First-principles data

S (sulfur) (P21/c), -1% biaxial strain in the (010) plane
functional: r2SCAN+D3(BJ)
calculated smallest valence-to-conduction band gap at the same k-point: 2.598 eV

PdCo2PtGe2 (Amm2)
functional: vdW-DF2
net spin moment: 0.0 μB/atom

Al2TiN3 (Cmmm)
functional: MACE-MPA-0 (machine-learned potential)
atomic volume: 9 Å³ per atom

YBa2Au3O6 (P4/mmm)
functional: r2SCAN meta-GGA
D_calc: 8.255 g/cc
average distance from each atom to its closest neighbor: 2.229 Å
unit-cell edge length a: 4.102 Å
length of lattice vector c: 12.55 Å
mean radius of the first coordination shell around the gold site: 2.049 Å